DFT results

Y₂La₂Si₃ in P6̄m2, No. 187 was studied in GGA-PBE, where its density of states within about 0.2 eV of the Fermi level equals 1.070 states/eV per atom.
ordered Sn₀.₁₂₅Si₀.₈₇₅C in R3m, No. 160 was studied in PBEsol+D3 (remark: doubtful: the gap is so narrow that the bands may be crossed or inverted), where its calculated band gap equals 0.08 eV.
ordered Ga₀.₁₂₅Al₀.₈₇₅N in P3m1, No. 156 ((0001) plane strained biaxially by -1.5%) was studied in GGA-PBE, where its lattice constant a equals 3.092 Å, its lattice constant c equals 20.35 Å, its density equals 3.652 g/cm³, its mean distance to the nearest neighbour equals 1.892 Å, its shortest distance from Al to its first shell of neighbours equals 1.886 Å and its longest distance from Al to its first shell of neighbours equals 1.909 Å.
Within rVV10, ordered Hf₀.₃₇₅Zr₀.₆₂₅Si in Pm, No. 6 (remark: doubtful: it includes the strain energy of another functional's geometry) is found to have a formation energy of -0.78 eV/atom.
Ge8SiC in Imm2 was studied in PET-OMat-S (machine-learned potential), where its lowest optical phonon at the zone centre (negative if imaginary) equals 62.10 cm⁻¹.
Within HSE06@PBE, a sheet of ordered In₀.₅Ga₀.₅S (remark: doubtful) is found to have an electron affinity of 4.12 eV.
Within revPBE, RbKCuBr4 in I-4m2 (remark: doubtful: it includes the strain energy of another functional's geometry) is found to have a formation energy of -1.02 eV/atom.
Within LDA, Al₂Cu₃Ir₃ in R3̄m, No. 166 is found to have a density of states within about 0.2 eV of the Fermi level of 0.686 states/eV per atom.
B2 IrAl was studied in GGA-PBE (remark: doubtful), where its density of states within about 0.2 eV of the Fermi level equals 0.286 states/eV per atom.
NiCoHfY in Pmc2₁, No. 26 was studied in SevenNet-0 (machine-learned potential) (remark: without LO-TO splitting), where its highest zone-center phonon frequency equals 207 cm-1.
Within rigid-ion Morse (force field), ordered Ca₀.₅Sr₀.₅TiO₃ in Pmm2, No. 25 (uniaxial strain ∥ [100]: +1.5%) (remark: doubtful) is found to have a volume of 11.8 Å³/atom.
Within LDA, SnF₂ (stannous fluoride) in P4₁2₁2, No. 92 (uniaxial strain ∥ [100]: -0.8%) (remark: doubtful: it includes the strain energy of another functional's geometry) is found to have an energy relative to the unstrained cell of -0.725 meV/atom.